Relaxed structures from a DFT study of interstitial H in amorphous In-Si-Zn oxide (In:Si:Zn = 3:1:2)

They can include metastable forms and reference structures, such as a clean host or a free molecule. Learned potentials proposed many of the starting structures, and made any amorphous part.

A periodic cell (HIn30O85Si10Zn20, charge -1), relaxed in HSE06:
146
Lattice="12.1843 0 0 0 12.1843 0 0 0 12.1843" pbc="T T T"
In 10.053 4.99 0.061
H 5.56 5.873 0.102
Zn 9.926 10.947 0.255
In 6.1 3.927 0.369
Zn 6.77 9.723 0.606
O 10.544 6.977 0.729
In 3.726 8.283 0.791
In 3.68 11.467 0.817
O 5.832 11.486 0.794
Zn 3.556 2.243 0.919
O 0.78 2.539 1.028
O 3.711 4.167 0.955
O 1.621 8.206 1.055
O 1.525 10.941 1.163
O 8.491 10.139 1.318
O 10.733 0.101 1.536
In 0.583 0.553 1.523
O 7.378 7.685 1.463
O 8.546 1.512 1.66
O 5.426 2.256 1.674
Zn 9.233 8.236 1.708
Si 3.223 5.274 1.993
O 4.01 6.713 2.033
O 2.804 0.857 2.076
O 1.641 5.496 2.098
In 0.05 7.417 2.127
Zn 6.529 0.751 2.223
O 9.604 4.536 2.166
O 3.908 9.806 2.279
In 0.269 3.938 2.387
O 6.712 4.535 2.351
Si 9.83 0.976 2.575
O 10.811 8.937 2.595
Zn 8.235 3.264 2.678
Zn 7.156 6.38 2.834
In 1.871 10.209 3.129
Zn 8.166 10.718 3.088
O 10.686 2.2 3.216
O 11.575 5.73 3.197
O 3.742 4.79 3.486
Si 9.995 5.429 3.48
In 5.41 3.312 3.585
O 6.474 11.549 3.631
O 0.677 11.964 3.645
O 9.015 6.69 3.703
O 9.238 0.061 3.785
O 7.153 2.196 3.874
O 0.885 8.579 3.863
Zn 4.133 6.785 4.119
In 4.96 10.213 4.118
In 2.459 0.949 4.171
O 0.899 3.038 4.176
O 6.03 6.559 4.41
In 10.733 9.461 4.524
O 3.202 11.164 4.544
O 8.581 9.522 4.564
O 3.853 2.358 4.69
O 9.923 4.595 4.848
In 2.509 4.008 5.008
O 3.712 8.429 5.059
In 11.018 2.948 5.244
In 7.755 0.783 5.291
O 5.432 4.274 5.557
In 1.708 7.954 5.612
O 6.144 9.296 5.564
Zn 12.182 12.063 5.587
O 2.48 5.978 5.7
O 10.931 7.805 5.742
Si 6.131 5.732 5.8
Zn 9.084 6.73 5.832
Si 7.7 9.643 5.925
O 10.933 10.746 6.067
O 1.771 0.649 6.158
O 7.661 5.491 6.242
O 8.996 2.214 6.268
O 5.985 1.075 6.355
O 7.685 11.148 6.547
O 11.481 1.462 6.558
Zn 2.709 11.206 6.607
O 1.527 9.668 6.781
In 4.807 2.662 6.905
O 0.189 4.104 6.904
O 5.305 6.56 6.933
O 8.301 8.461 6.893
O 2.78 3.33 7.034
Zn 7.995 3.712 7.017
In 4.676 8.61 7.029
Si 11.255 7.498 7.291
O 0.688 7.132 7.374
In 1.045 2.153 7.549
O 4.28 10.71 7.543
In 1.955 5.29 7.64
O 10.239 6.299 7.581
Zn 10.471 10.512 7.942
In 5.92 11.913 7.899
O 6.286 3.74 8.091
In 10.053 1.68 8.169
O 11.179 8.673 8.439
O 9.208 3.712 8.598
In 11.092 4.666 8.61
Zn 5.524 5.532 8.619
O 5.978 9.076 8.649
O 3.266 8.25 8.724
In 1.276 8.853 8.678
O 8.331 0.78 8.786
O 4.783 1.458 8.779
O 3.619 5.11 8.931
In 7.859 8.374 8.946
O 11.287 12.06 8.895
O 1.668 0.692 8.976
O 8.861 10.352 9.101
O 11.762 2.668 9.154
O 0.794 5.314 9.378
O 7.005 6.408 9.505
Zn 6.096 2.685 9.673
Zn 8.378 5.025 9.778
Si 8.242 11.693 9.781
Si 0.47 12.077 9.779
Zn 3.213 1.422 9.933
O 1.014 10.521 9.919
O 6.584 11.522 9.935
In 4.518 9.304 10.021
O 10.184 5.854 10.255
Si 3.37 4.475 10.432
O 2.361 3.184 10.481
O 0.635 7.561 10.662
O 4.884 3.987 10.774
Si 1.023 5.958 10.858
In 10.536 7.843 10.916
O 8.464 8.208 10.915
In 0.185 2.784 11.188
O 2.628 5.765 11.198
O 8.891 12.089 11.214
O 0.36 0.58 11.252
O 6.929 2.211 11.351
Zn 5.932 0.531 11.459
O 3.22 9.852 11.54
O 3.932 0.871 11.641
In 6.982 6.866 11.709
O 11.118 9.657 11.697
Zn 8.842 1.814 11.813
O 10.337 2.992 11.757
O 7.955 4.902 11.756
O 5.508 8.552 11.768
In 0.976 9.603 11.837
O 0.153 5.012 11.857

A periodic cell (HIn30O85Si10Zn20, charge -1), relaxed in r2SCAN:
146
Lattice="12.1843 0 0 0 12.1843 0 0 0 12.1843" pbc="T T T"
Zn 9.893 10.912 0.178
In 6.434 3.744 0.369
Zn 6.774 9.664 0.451
Zn 3.457 2.393 0.694
O 10.568 6.96 0.67
In 3.658 8.256 0.718
O 5.931 11.426 0.712
O 0.56 2.593 0.917
O 1.692 11.043 1.108
O 8.493 10.03 1.213
In 3.81 11.706 1.174
O 7.328 7.536 1.306
O 1.537 8.415 1.336
O 10.701 0.104 1.406
O 5.429 2.182 1.411
In 0.569 0.579 1.465
Zn 9.177 8.149 1.604
O 8.512 1.544 1.651
O 3.625 4.02 1.813
O 1.418 5.583 1.895
O 2.586 1.175 2.011
O 9.553 4.535 2.028
O 3.934 6.711 2.005
Zn 6.547 0.747 2.183
In 12.151 7.364 2.205
O 6.675 4.5 2.348
Si 2.977 5.401 2.292
O 3.918 9.727 2.275
In 0.181 3.899 2.393
Si 9.836 0.969 2.492
O 10.701 8.884 2.569
Zn 7.04 6.365 2.762
H 4.572 0.076 2.851
Zn 8.217 3.287 2.923
Zn 8.306 10.672 2.964
O 10.718 2.194 3.095
In 1.827 10.083 3.077
In 5.135 3.281 3.356
Si 9.864 5.349 3.418
O 11.468 5.656 3.354
O 8.915 6.636 3.646
O 6.728 11.567 3.619
O 0.626 11.904 3.616
O 9.321 0.044 3.721
O 6.938 2.157 3.798
O 3.126 5.383 3.911
Zn 4.08 7.125 4.025
O 0.683 8.619 4.029
In 4.945 10.604 3.992
In 2.361 1.032 4.128
O 0.855 2.978 4.136
O 5.941 6.663 4.343
O 8.533 9.522 4.514
In 10.73 9.498 4.496
O 9.552 4.278 4.595
O 3.058 11.151 4.588
O 3.637 2.559 4.701
In 7.639 0.72 5.18
In 10.965 2.843 5.172
O 3.475 8.463 5.185
In 2.085 4.196 5.314
O 5.452 4.219 5.318
O 5.983 9.437 5.425
Si 6.03 5.688 5.64
Zn 0.035 12.024 5.586
Zn 8.881 6.897 5.686
O 10.687 7.883 5.797
In 1.485 8.011 5.82
Si 7.57 9.679 5.812
O 5.722 0.871 6.147
O 7.564 5.547 6.145
O 10.916 10.754 6.084
O 1.815 0.688 6.192
O 8.934 2.087 6.174
O 2.128 6.091 6.174
O 7.599 11.143 6.534
O 11.481 1.39 6.552
O 0.08 3.968 6.582
Zn 2.668 11.164 6.61
In 4.76 2.637 6.71
Zn 8.14 3.776 6.745
O 8.04 8.432 6.757
O 5.131 6.362 6.858
In 4.684 8.525 6.907
O 1.399 9.76 6.978
O 2.85 3.517 7.249
Si 10.916 7.547 7.366
In 1.087 2.197 7.523
O 10.084 6.173 7.451
O 0.321 7.388 7.644
O 4.11 10.545 7.782
In 5.759 11.816 7.806
O 6.422 3.601 7.857
Zn 10.457 10.575 7.933
In 2.789 5.699 8.019
In 10.053 1.699 8.095
O 9.339 3.719 8.377
In 11.325 4.753 8.379
Zn 5.955 5.418 8.437
O 3.224 7.863 8.548
O 10.413 8.588 8.539
O 5.984 8.898 8.556
O 4.869 1.463 8.683
In 1.354 8.816 8.835
O 8.223 0.973 8.858
In 8.008 8.475 8.862
O 11.288 12.137 8.883
O 8.783 10.531 8.976
O 1.702 0.849 9.097
O 11.851 2.783 9.087
Zn 6.654 2.31 9.237
O 4.239 5.123 9.345
O 1.125 5.296 9.267
O 7.255 6.416 9.363
Zn 8.602 5.027 9.597
Si 8.13 11.774 9.748
Si 0.482 12.132 9.777
Zn 3.387 1.508 9.933
In 4.486 9.187 9.869
O 0.973 10.568 9.909
O 6.495 11.526 9.851
O 10.32 5.847 10.143
O 0.621 7.529 10.64
Si 1.082 5.928 10.779
In 10.522 7.866 10.825
Si 3.852 4.848 10.904
O 8.44 8.296 10.9
O 3.335 3.316 11.073
O 6.891 2.178 11.157
In 12.102 2.737 11.151
O 2.997 9.359 11.248
O 8.798 12.066 11.195
O 0.251 0.588 11.259
O 2.661 5.937 11.309
Zn 5.83 0.51 11.412
In 6.945 6.835 11.514
O 3.874 0.672 11.601
O 10.107 3.02 11.568
O 7.963 4.955 11.629
O 11.125 9.668 11.646
O 0.166 4.915 11.651
O 5.198 5.239 11.728
O 5.491 8.455 11.662
Zn 8.769 1.731 11.828
In 0.967 9.661 11.894
In 10.054 5.019 12.163

A periodic cell (HIn30O85Si10Zn20, charge -1), relaxed in HSE06:
146
Lattice="12.1843 0 0 0 12.1843 0 0 0 12.1843" pbc="T T T"
Zn 9.892 10.905 0.186
In 6.424 3.748 0.361
Zn 6.77 9.653 0.476
Zn 3.478 2.403 0.7
O 10.571 6.955 0.668
O 5.92 11.414 0.712
In 3.64 8.267 0.755
O 0.5 2.584 0.924
O 1.694 11.053 1.106
O 8.494 10.024 1.232
In 3.807 11.725 1.182
O 7.339 7.527 1.303
O 1.523 8.433 1.348
O 10.706 0.097 1.425
O 5.432 2.193 1.415
In 0.568 0.583 1.476
Zn 9.184 8.145 1.613
O 8.521 1.537 1.65
O 3.637 4.029 1.838
O 1.428 5.584 1.876
O 2.57 1.194 2.006
O 9.56 4.535 2.024
O 3.928 6.715 2.013
Zn 6.545 0.75 2.185
In 12.147 7.371 2.196
O 6.682 4.484 2.336
Si 2.978 5.407 2.298
O 3.908 9.739 2.279
In 0.213 3.912 2.387
Si 9.835 0.964 2.501
O 10.707 8.866 2.594
H 4.557 0.089 2.843
Zn 7.055 6.347 2.757
Zn 8.23 3.278 2.907
Zn 8.301 10.673 2.985
O 10.704 2.185 3.117
In 1.816 10.098 3.075
O 11.479 5.661 3.321
In 5.152 3.277 3.36
Si 9.88 5.348 3.406
O 8.926 6.627 3.64
O 6.707 11.566 3.623
O 0.644 11.923 3.601
O 9.302 0.047 3.724
O 6.942 2.156 3.794
O 3.091 5.4 3.916
Zn 4.09 7.108 4.045
O 0.697 8.633 4.043
In 4.942 10.59 3.985
In 2.381 1.037 4.117
O 0.851 3.01 4.135
O 5.95 6.645 4.336
O 8.54 9.52 4.529
In 10.732 9.464 4.513
O 9.586 4.29 4.592
O 3.065 11.158 4.558
O 3.644 2.563 4.691
In 7.633 0.732 5.182
In 10.977 2.858 5.167
O 3.484 8.453 5.198
In 2.09 4.197 5.319
O 5.445 4.228 5.325
O 5.987 9.418 5.399
Si 6.037 5.691 5.642
Zn 0.019 12.041 5.554
Zn 8.874 6.897 5.689
O 10.665 7.866 5.813
In 1.505 8.015 5.822
Si 7.561 9.681 5.81
O 7.568 5.54 6.14
O 10.94 10.738 6.069
O 1.805 0.696 6.166
O 5.753 0.92 6.177
O 8.931 2.089 6.173
O 2.122 6.089 6.187
O 11.473 1.4 6.539
O 7.568 11.146 6.519
O 0.087 3.953 6.593
Zn 2.663 11.168 6.579
In 4.764 2.658 6.721
Zn 8.13 3.767 6.765
O 8.022 8.444 6.77
O 5.151 6.386 6.851
In 4.693 8.551 6.907
O 1.42 9.751 6.981
O 2.846 3.509 7.237
Si 10.919 7.544 7.379
In 1.082 2.185 7.512
O 10.107 6.166 7.478
O 0.326 7.412 7.634
O 4.141 10.553 7.681
In 5.744 11.833 7.802
O 6.415 3.615 7.877
Zn 10.467 10.572 7.922
In 2.76 5.693 8.027
In 10.062 1.713 8.081
O 9.35 3.722 8.379
In 11.327 4.735 8.38
Zn 5.941 5.436 8.439
O 10.417 8.59 8.542
O 3.211 7.862 8.557
O 5.958 8.89 8.589
O 4.861 1.467 8.685
In 1.349 8.824 8.83
O 8.26 0.992 8.866
In 7.992 8.494 8.867
O 11.3 12.134 8.867
O 8.78 10.539 8.957
O 1.704 0.843 9.081
O 11.853 2.773 9.086
Zn 6.651 2.295 9.238
O 4.216 5.128 9.337
O 1.104 5.299 9.257
O 7.247 6.426 9.372
Zn 8.615 5.056 9.588
Si 8.147 11.787 9.733
O 6.514 11.561 9.822
Si 0.485 12.133 9.766
Zn 3.381 1.501 9.941
In 4.475 9.048 9.915
O 0.976 10.568 9.913
O 10.324 5.852 10.16
O 0.615 7.52 10.635
Si 1.068 5.921 10.773
In 10.525 7.863 10.831
Si 3.84 4.841 10.895
O 8.446 8.292 10.886
O 3.331 3.313 11.073
O 0.253 0.596 11.241
O 6.886 2.178 11.165
In 12.071 2.728 11.153
O 8.806 12.056 11.186
O 2.647 5.924 11.293
O 2.995 9.328 11.265
Zn 5.833 0.491 11.406
In 6.967 6.834 11.521
O 3.881 0.669 11.609
O 10.09 3.03 11.559
O 0.163 4.899 11.64
O 7.957 4.96 11.637
O 5.191 5.224 11.709
O 5.482 8.414 11.697
O 11.136 9.654 11.662
Zn 8.763 1.725 11.825
In 0.972 9.671 11.897
In 10.046 5.019 12.163

A periodic cell (HIn30O85Si10Zn20, charge -1), relaxed in r2SCAN:
146
Lattice="12.1843 0 0 0 12.1843 0 0 0 12.1843" pbc="T T T"
Zn 9.846 10.897 0.159
In 6.453 3.744 0.298
Zn 6.689 9.765 0.378
Zn 3.508 2.376 0.689
O 10.554 6.928 0.707
O 5.814 11.491 0.722
In 3.628 8.117 0.839
In 3.648 11.425 0.782
O 0.647 2.585 1.01
O 1.501 10.961 1.06
O 8.381 10.055 1.179
In 0.573 0.568 1.409
O 5.511 2.159 1.36
O 7.381 7.429 1.379
O 1.537 8.354 1.437
O 10.741 12.165 1.425
Zn 9.156 8.188 1.537
O 8.554 1.44 1.573
O 2.737 0.967 1.848
O 1.436 5.478 1.941
O 3.699 3.929 2.049
Zn 6.558 0.717 2.142
O 9.945 4.5 2.21
O 3.916 6.606 2.162
In 12.104 7.387 2.25
O 3.94 9.752 2.229
O 6.918 4.413 2.293
In 0.069 3.929 2.386
Si 9.826 0.826 2.457
Si 2.957 5.287 2.459
O 10.636 8.868 2.566
Zn 8.461 3.192 2.759
Zn 7.157 6.289 2.86
Zn 8.052 10.606 2.936
In 1.809 10.172 3.008
O 10.651 2.065 3.116
In 5.398 3.267 3.35
O 11.625 5.79 3.616
O 6.497 11.589 3.612
Si 10.052 5.347 3.651
O 0.62 12.073 3.712
O 9.262 12.06 3.65
O 7.226 2.141 3.798
O 8.966 6.511 3.845
In 2.366 1.228 3.948
O 0.615 8.833 4.04
O 0.911 3.021 4.114
O 2.998 5.346 4.098
Zn 4.129 6.991 4.147
In 4.887 10.354 4.165
O 3.096 11.361 4.203
O 4.159 2.069 4.434
O 5.938 6.338 4.377
O 8.543 9.501 4.445
In 10.669 9.592 4.463
O 9.843 4.236 4.81
In 11.137 2.534 5.148
O 3.509 8.491 5.108
In 7.815 0.62 5.157
O 6.157 8.977 5.18
In 1.629 4.546 5.443
O 5.528 4.031 5.523
Si 7.581 9.557 5.738
Zn 0.149 11.773 5.687
Si 6.066 5.529 5.788
In 1.484 8.298 5.797
H 6.614 2.526 5.92
Zn 9.001 6.885 5.857
O 10.733 8.047 5.857
O 9.258 1.955 6.131
O 10.713 10.843 6.103
O 2.479 1.199 6.249
Zn 2.959 11.543 6.219
O 7.631 5.464 6.276
O 1.868 6.366 6.346
O 6.467 1.715 6.441
O 4.636 10.709 6.389
O 7.429 11.06 6.385
In 4.361 2.365 6.529
Zn 8.687 3.853 6.47
O 11.837 1.227 6.619
O 0.007 3.89 6.627
O 1.462 10.381 6.552
O 8.093 8.418 6.787
In 4.831 8.484 6.827
O 5.128 6.297 6.918
O 2.814 3.778 7.143
O 10.506 6.282 7.44
Si 11.082 7.792 7.428
In 1.228 2.282 7.6
O 0.452 8.186 7.707
In 2.919 5.884 8.025
Zn 10.32 10.592 7.95
In 5.698 11.472 7.975
In 10.175 1.698 8.104
O 9.459 3.754 8.284
O 4.838 1.262 8.394
O 3.312 8.095 8.416
In 11.404 4.784 8.501
O 5.968 9.224 8.5
In 1.868 9.699 8.484
O 10.285 8.619 8.61
Zn 6.05 4.936 8.726
O 8.273 1.079 8.852
In 7.95 8.498 8.897
O 8.637 10.602 8.92
O 1.57 0.702 9.006
Zn 6.632 2.486 8.976
O 3.673 10.824 9.005
O 11.134 12.139 8.985
O 11.962 2.821 9.146
O 1.189 5.502 9.28
O 7.162 6.457 9.366
O 4.246 5.305 9.478
Zn 3.433 0.537 9.613
Zn 8.525 4.984 9.554
Si 8.13 11.89 9.742
Si 0.351 12.147 9.83
In 4.486 9.154 10.006
O 0.81 10.579 9.991
O 6.512 11.651 9.952
O 10.255 5.819 10.141
Si 1.12 6.022 10.842
In 10.503 7.856 10.796
O 0.52 7.53 10.872
O 8.414 8.321 10.932
Si 3.864 4.995 11.042
O 6.936 2.229 11.076
In 0.049 2.803 11.217
O 8.868 12.111 11.166
O 0.234 0.664 11.285
O 3.316 3.528 11.314
O 2.697 6.151 11.403
O 3.851 0.686 11.463
Zn 5.815 0.685 11.46
O 3.07 9.505 11.544
O 0.23 4.914 11.637
O 8.015 4.945 11.636
In 6.981 6.829 11.56
Zn 8.793 1.79 11.741
O 10.217 3.023 11.686
O 5.499 8.428 11.719
O 11.056 9.615 11.723
O 5.238 5.363 11.857
In 0.911 9.456 11.868
In 10.08 5.031 12.167

A periodic cell (HIn30O85Si10Zn20, charge -1), relaxed in HSE06:
146
Lattice="12.1843 0 0 0 12.1843 0 0 0 12.1843" pbc="T T T"
Zn 9.847 10.885 0.17
In 6.447 3.753 0.291
Zn 6.679 9.771 0.388
Zn 3.531 2.384 0.695
O 10.549 6.919 0.706
O 5.8 11.494 0.726
In 3.645 11.446 0.8
In 3.614 8.141 0.86
O 0.582 2.567 1.015
O 1.51 10.967 1.06
O 8.374 10.05 1.191
In 0.57 0.562 1.418
O 5.515 2.171 1.363
O 7.374 7.422 1.368
O 1.519 8.369 1.45
Zn 9.15 8.182 1.534
O 10.745 12.153 1.451
O 8.561 1.422 1.574
O 2.728 0.981 1.848
O 1.447 5.47 1.92
Zn 6.562 0.72 2.148
O 3.722 3.952 2.055
O 9.975 4.486 2.206
O 3.902 6.624 2.16
In 12.088 7.397 2.229
O 3.927 9.769 2.232
O 6.931 4.392 2.285
In 0.093 3.942 2.383
Si 9.82 0.813 2.474
Si 2.96 5.297 2.454
O 10.629 8.85 2.589
Zn 8.476 3.174 2.755
Zn 7.162 6.269 2.843
In 1.804 10.189 3.013
Zn 8.054 10.596 2.957
O 10.618 2.054 3.144
In 5.407 3.262 3.345
Si 10.069 5.346 3.635
O 11.633 5.808 3.587
O 6.485 11.576 3.61
O 0.644 12.09 3.703
O 9.242 12.058 3.662
O 7.217 2.125 3.784
O 8.971 6.496 3.818
In 2.372 1.232 3.947
O 0.904 3.039 4.112
O 2.972 5.361 4.09
O 0.623 8.863 4.063
Zn 4.13 6.981 4.154
In 4.886 10.358 4.179
O 3.106 11.365 4.199
O 4.134 2.113 4.435
O 5.944 6.343 4.369
O 8.543 9.492 4.465
In 10.668 9.552 4.482
O 9.871 4.252 4.809
In 11.141 2.547 5.147
O 3.52 8.484 5.125
In 7.808 0.636 5.161
O 6.153 8.991 5.189
O 5.542 4.039 5.512
In 1.64 4.543 5.453
Si 7.573 9.573 5.748
Zn 0.154 11.772 5.684
Si 6.078 5.534 5.776
Zn 8.976 6.91 5.829
In 1.505 8.302 5.798
H 6.596 2.544 5.912
O 10.702 8.014 5.867
O 9.26 1.964 6.128
O 10.746 10.808 6.096
O 2.476 1.203 6.239
Zn 2.968 11.548 6.214
O 7.642 5.473 6.255
O 1.882 6.367 6.346
O 6.451 1.728 6.418
O 4.638 10.702 6.404
O 7.423 11.077 6.379
In 4.354 2.37 6.525
Zn 8.71 3.87 6.475
O 11.832 1.234 6.604
O 0.025 3.882 6.632
O 1.485 10.382 6.561
O 8.077 8.436 6.8
In 4.838 8.482 6.835
O 5.155 6.303 6.911
O 2.812 3.772 7.142
Si 11.086 7.777 7.431
O 10.547 6.266 7.463
In 1.223 2.273 7.59
O 0.451 8.202 7.68
Zn 10.331 10.579 7.949
In 2.886 5.887 8.041
In 5.676 11.462 7.992
In 10.182 1.703 8.092
O 9.472 3.752 8.287
O 4.824 1.247 8.371
O 3.306 8.099 8.413
In 11.41 4.768 8.514
O 5.956 9.217 8.515
In 1.872 9.706 8.481
O 10.293 8.607 8.61
Zn 6.032 4.98 8.7
O 8.303 1.084 8.857
In 7.946 8.506 8.902
O 8.64 10.602 8.91
O 1.569 0.706 9.002
Zn 6.646 2.497 8.985
O 3.674 10.81 9.023
O 11.143 12.142 8.967
O 11.965 2.812 9.146
O 1.175 5.504 9.286
O 7.17 6.471 9.371
O 4.224 5.315 9.469
Zn 3.43 0.536 9.614
Zn 8.533 4.996 9.561
Si 8.145 11.892 9.731
Si 0.351 12.15 9.82
O 6.528 11.669 9.932
In 4.47 9.133 10.01
O 0.812 10.582 9.982
O 10.262 5.815 10.156
In 10.508 7.848 10.797
Si 1.112 6.004 10.852
O 0.515 7.511 10.896
O 8.427 8.313 10.921
Si 3.865 4.994 11.034
O 6.933 2.231 11.09
In 0.004 2.785 11.221
O 8.874 12.095 11.159
O 0.225 0.661 11.274
O 3.352 3.52 11.309
O 2.687 6.125 11.403
O 3.852 0.671 11.465
Zn 5.816 0.676 11.455
O 3.053 9.47 11.54
O 0.227 4.888 11.633
O 8.008 4.959 11.646
In 6.983 6.839 11.554
Zn 8.786 1.772 11.743
O 10.187 3.034 11.667
O 5.494 8.436 11.715
O 11.065 9.598 11.731
O 5.244 5.365 11.835
In 0.913 9.457 11.868
In 10.069 5.03 12.167

A periodic cell (In30O85Si10Zn20), relaxed in r2SCAN:
145
Lattice="12.1843 0 0 0 12.1843 0 0 0 12.1843" pbc="T T T"
In 10.038 5.007 0.015
In 6.452 3.69 0.239
Zn 9.809 10.816 0.293
Zn 6.667 9.69 0.395
O 5.766 11.424 0.626
Zn 3.451 2.379 0.698
O 10.465 6.933 0.743
In 3.581 11.435 0.785
In 3.606 8.133 0.87
O 0.573 2.555 1.045
O 1.451 11.006 1.103
O 8.309 9.982 1.264
O 5.512 2.115 1.371
O 7.288 7.35 1.45
O 1.537 8.383 1.423
O 10.67 12.123 1.536
In 0.51 0.585 1.567
O 8.415 1.335 1.669
Zn 9.071 8.107 1.711
O 2.745 1.013 1.933
O 1.506 5.539 1.869
Zn 6.491 0.556 1.991
O 3.753 3.973 2.015
O 7.051 4.302 2.181
O 10.06 4.463 2.186
O 3.99 6.633 2.21
In 12.084 7.459 2.228
O 3.908 9.79 2.234
In 0.157 4.028 2.34
Si 3 5.323 2.448
O 10.619 8.92 2.548
Si 9.704 0.742 2.558
Zn 8.532 3.125 2.904
Zn 7.147 6.119 2.889
Zn 7.971 10.593 3.015
In 1.827 10.265 3.062
O 10.454 2.028 3.194
In 5.458 3.282 3.256
Si 10.104 5.339 3.603
O 11.661 5.851 3.597
O 6.413 11.643 3.608
O 8.982 6.485 3.749
O 9.144 12.008 3.772
O 0.662 12.151 3.758
In 2.481 1.345 4.026
O 0.603 8.918 4.021
O 0.876 3.037 4.095
O 2.92 5.345 4.081
In 4.874 10.28 4.143
O 7.215 2.425 4.162
O 3.169 11.462 4.214
Zn 4.19 6.835 4.274
O 5.788 5.563 4.391
O 8.545 9.311 4.357
In 10.653 9.636 4.456
O 4.143 2.515 4.613
O 9.878 4.251 4.782
O 3.497 8.424 5.045
O 6.144 8.804 5.078
In 11.123 2.527 5.151
In 7.628 0.689 5.281
In 1.588 4.546 5.453
Si 7.582 9.37 5.646
Zn 0.167 11.785 5.71
Zn 9.164 6.85 5.814
In 1.452 8.319 5.765
O 10.818 8.073 5.856
Si 6.176 5.405 5.98
O 10.734 10.846 6.112
O 9.225 1.925 6.189
O 7.774 5.516 6.181
Zn 3.013 11.574 6.23
O 2.565 1.23 6.298
O 1.823 6.395 6.327
O 4.624 10.591 6.334
O 7.473 10.872 6.26
Zn 8.604 3.777 6.399
O 1.504 10.4 6.518
O 11.862 1.243 6.624
O 12.133 3.895 6.644
In 4.425 2.419 6.719
O 5.233 6.47 6.824
O 8.102 8.297 6.75
In 4.755 8.511 6.816
O 6.216 1.055 6.861
O 5.846 4.062 6.877
O 2.714 3.855 7.173
O 10.536 6.315 7.439
Si 11.117 7.824 7.448
In 1.231 2.312 7.627
O 0.484 8.221 7.742
In 5.898 11.339 7.772
Zn 10.3 10.596 7.95
In 10.201 1.716 8.116
In 2.655 5.929 8.111
O 9.32 3.772 8.284
In 11.307 4.767 8.506
Zn 5.754 5.387 8.523
O 3.294 8.12 8.451
O 5.977 9.193 8.496
In 1.89 9.771 8.466
O 10.277 8.632 8.613
O 4.617 1.903 8.769
In 7.965 8.445 8.849
O 8.581 10.574 8.904
O 3.726 10.928 8.938
O 1.53 0.723 9.026
O 8.39 1.054 8.954
Zn 6.525 1.832 8.954
O 11.113 12.116 8.992
O 11.883 2.819 9.163
O 7.14 6.366 9.332
O 4.099 5.253 9.437
O 1.042 5.488 9.371
Zn 3.416 0.634 9.616
Zn 8.534 4.996 9.585
O 6.476 11.782 9.815
Si 8.141 11.843 9.782
Si 0.323 12.146 9.852
In 4.485 9.263 10.012
O 0.833 10.589 10.001
O 10.245 5.824 10.173
Si 1.037 6 10.943
In 10.458 7.856 10.863
O 8.341 8.265 10.896
O 6.912 2.188 11.026
Si 3.786 4.954 11.032
O 0.46 7.511 10.985
O 0.168 0.641 11.311
In 12.145 2.755 11.252
O 3.194 3.516 11.339
O 8.759 11.993 11.264
Zn 5.731 0.677 11.433
O 2.647 6.129 11.406
O 3.787 0.703 11.502
O 7.982 4.938 11.589
In 6.93 6.796 11.597
O 3.071 9.562 11.566
O 10.121 2.983 11.698
O 0.16 4.875 11.742
O 5.461 8.398 11.703
O 11.033 9.647 11.696
Zn 8.756 1.696 11.798
O 5.208 5.293 11.776
In 0.891 9.493 11.88
